First-principles data

third transition state in the aqueous cleavage of the Si-O bond of SiH-O at a corner of the cage Si4O6, whose other corners bear H (a cluster model of hydrogen silsesquioxane) by OH⁻, 3 further explicit waters, etchant at 1 mol/L, associative path; at this point: Si-O breaks by ωB97M-V/SMD//B3LYP-D4 => Si–O(leaving group) Wiberg bond index 0.28, IAO net charge q(Si) of the central atom 1.59 e, intrinsic atomic orbital (IAO) charge of the departing oxygen -1.05 e
Y5Ge3 in P63/mcm, r2SCAN structure by r2SCAN => average carrier speed at the Fermi level 2.44 ×10⁵ m/s
diffusion of an interstitial Ru atom along the Σ5[001](310) symmetric tilt GB in RuAl (CsCl structure) by r2SCAN (remark: not checked against measurements; may depend on the cell's width) => migration barrier E_m, [001] direction 0.58 eV, migration barrier E_m, [1-30] direction 1.05 eV, lowest-direction migration energy relative to bulk 0.51 eV, migration barrier in the easiest direction minus the bulk's, plus the segregation energy -2.79 eV
Zr in place of Hf at the 180° domain wall on (100) in polar orthorhombic (Pca21) HfO2, with the tetragonal pattern kept and the polar layers in register, charge 0, defect at (0, 0, 0) of the non-polar parent's cell, one defect per 51 Å² of wall by LDA on r2SCAN+rVV10 geometries (remark: not checked against measurements) => unsigned energy difference of the defect between the two domains 0.000 eV